Computed values

Crystal, Functional, Result
-3%-strained hafnium (0001) surface with adsorbed O atoms, "r2SCAN (VASP, free layers: 3, k points: 12, layers: 6, spin orbit: False)", "adsorption energy of atomic oxygen at 1/4 monolayer coverage -6.46 eV; ΔE_ads(O, 1/4 → 1/2 ML) -6.22 eV; ΔE_ads(O, 1/2 → 1 ML) -5.38 eV"
"Si migration along CH2–Si⁴⁺–O (CH2 substituting for O) at the Si(001)/SiO2 interface (model A, around site 7, Si–O–Si angles 131° and 134°)", "r2SCAN (CP2K, on a learned potential's structure)", hopping barrier 0.99 eV
selenium diffusion via the O–Si⁴⁺–O path around site 21 (∠Si–O–Si = 150° and 141°) in Si(001)/SiO2 interface model B, "HSE06 (VASP, on relaxed structures, arrangements: 3, test path: True)", hopping barrier 0.42 eV
"substitutional Ga on Si site 1 (2 Ge and 2 Si neighbors) in layer 3 of the a-Ti0.50(Si,Ge)0.50/Si0.5Ge0.5 interface (sample 3)", HSE06 with spin–orbit coupling, ΔE_seg (bulk reference) -0.65 eV; Φ_Bn shift 0.239 eV